Calculated properties

## Ge2BiSb3Te8 [Pm]
optB88-vdW results
remark: doubtful: it includes the strain energy of another functional's geometry
enthalpy of mixing ΔH_mix from the R-3m end members GeBi2Te4 and GeSb2Te4: 0.064 meV per atom